Calculated properties

At the PBE level, PbSiC2 (P3m1, trigonal) ((10-10)-plane biaxial strain: -1%) (remark: doubtful) shows a static dielectric constant of 15.

At the PBE+U level, Na2CoInF7 (Ima2) shows a formation energy of -2.8 eV/atom.